DFT results

- Sb₂Te₃ (No. 62): PBE+D3(BJ) hole effective mass mh* harmonically averaged over directions 1.329 m₀ [measured: Sb2Te3 (trigonal, R-3m): hole mass 0.34 m_e (density-of-states)]
- B₂PN, two-dimensional (2D) nanosheet, +1.6% uniaxial strain along the shortest lattice vector: PBE hole effective mass mh* harmonically averaged over directions 0.317 m₀, elastic strain energy 4.366 meV per atom, uniaxial stress (tension positive) 2.529 N/m